Computed values

| Crystal | Symmetry | Theory | Incompressibility [GPa] |
|---|---|---|---|
| Sc2WRe3 | P63/mmc | DFT (r2SCAN) | 226 |
| Be7Al2P2S4Cl6 | C222 | r2SCAN+rVV10 | 37 |